formula & symmetry & case & functional & result \\
\hline
B1 TmSb & - & (100) face, outermost layer TmSb, subsurface TmSb & r2SCAN+rVV10 & displacement of surface thulium atoms away from the middle of the slab -0.12 Å; displacement of surface antimony atoms away from the middle of the slab 0.12 Å \\
GdAuSn & P6$_3$mc & (10$\bar{1}$0) face, outermost layer a half-occupied layer of Gd, subsurface AuSn & r²SCAN & displacement of surface gadolinium atoms away from the middle of the slab -0.51 Å \\